{"compound": "FeAu3In20Se32", "space_group": "C2, #5", "method": "r2SCAN+rVV10", "remark": "the magnetic order is undecided", "maximum on-site magnetic moment [Bohr magnetons]": 3.07, "saturation magnetization [T]": 0.02, "modulus of the electron spin polarization P(E_F) [%]": 64, "lowest energy among non-FM spin configurations, referenced to FM [meV per magnetic atom]": -1}
{"compound": "ScHf3N", "space_group": "Pm-3m", "system": "(100) surface", "method": "DFT (r2SCAN)", "surface formation energy [J/m²]": 1.69}
{"compound": "HfNb3C4", "space_group": "R-3m, #166", "method": "DFT (r2SCAN)", "ΔH_f [eV/atom]": -0.76}
{"compound": "NpTi2O6", "space_group": "C2/m", "method": "hybrid DFT (HSE06)", "remark": "the magnetic order is undecided", "maximum on-site magnetic moment [Bohr magnetons]": 2.63, "saturation magnetization [T]": 0.00, "lowest energy among non-FM spin configurations, referenced to FM [meV per magnetic atom]": 0.0}
{"compound": "Y16Hf15SbO56", "space_group": "R-3m", "method": "DFT (r2SCAN)", "mean atomic volume [Å^3/atom]": 12.9}
{"compound": "Bi31RhO32Se16", "space_group": "P4mm, #99", "method": "DFT (r2SCAN)", "theoretical density [g/cm³]": 9.34, "E_hull (compound itself excluded from the hull) [meV/atom]": 38, "E_coh [eV/atom]": 3.60, "electronic DOS g(E_F) [per eV per atom]": 0.00}
{"compound": "Sc3Ir4Zn", "space_group": "P4/mmm", "method": "DFT (r2SCAN)", "net magnetic moment μ [μ_B/atom]": 0.00}
{"compound": "Au2C3S3", "space_group": "C2/m, #12", "method": "DFT (r2SCAN)", "ΔH_f [eV/atom]": 0.12}